Simulation summary

Within ωB97M-V/SMD//B3LYP-D4, the aqueous reaction of the H2F3⁻ ion with B(OH)F-OSi(OH)3 (a model cluster for borosilicate glass) that breaks the B–O bond (associative attack at 1 molar etchant, with 3 more water molecules included explicitly) (remark: this method missed its lab check; the change with temperature is unreliable; rough, as its top isn't a saddle) is found to have a Gibbs energy barrier at 80 °C (largest rise from the reactants or any minimum reached first, even off the path) of 39.0 kJ/mol and a log10 of the Eyring rate per bond in s⁻¹ (80 °C, 1 mol/L of etchant) of 7.1.
Within LAK on r2SCAN geometries, an O atom (bonded to 4 In; to 3 In without the defect; 3.78 Å from the defect) at interstitial H (charge +1; as a hydroxyl; nearest metals In at 2.6 Å, In at 2.6 Å, Zn at 2.7 Å, In at 2.8 Å and In at 3.3 Å) in amorphous mixed oxide of indium, gallium and zinc in the atomic proportions 10:1:1 (remark: such values missed their lab check; a learned potential made the glass) is found to have a quadrupole coupling C_Q of ¹⁷O of 2.15 MHz.